Calculated properties

Task: estimate the PBEsol result for CsCl-type AlRh (keeping the MnRh lattice) (remark: doubtful).
Answer: mean Fermi velocity 5.031 10⁵ m/s

Task: estimate the PBE+D3(BJ) result for In2SeS (P-3m1) (P3m1 order with 0% unlike pairs).
Answer: energy relative to the P-6m2 order with 33% unlike pairs -0.720 meV/atom

Q: What does r2SCAN+SOC give for Hf2ZrTiSi4 (Pm)?
A: The theoretical band gap is 0.00 eV.

Q: What does SevenNet-l3i5+D3(BJ) (machine-learned potential) give for HgZnSSe (R3m, rhombohedral) (4 GPa)?
A: The volume is 22.7 Å³/atom.

Task: estimate the PBEsol result for cubic SrF2 (Fm-3m, cubic) (remark: without LO-TO splitting).
Answer: top optical phonon 284 cm-1
In the lab, it shows a highest zone-centre phonon of 383 cm⁻¹ (fluorite, 300 K).

Q: What does r2SCAN give for CsGeCl3 (R3m, rhombohedral)?
A: The hole mass (harmonic mean over directions) is 0.283 m_e.

Q: What does PBEsol give for Ta4BC (P4/mcc, tetragonal)?
A: The energy of formation is -0.39 eV/atom.

Task: estimate the r2SCAN result for sodium platinum sulfide (NaPt2S3) (R-3m, rhombohedral) (remark: doubtful: it includes the strain energy of another functional's geometry).
Answer: energy of formation -0.75 eV/atom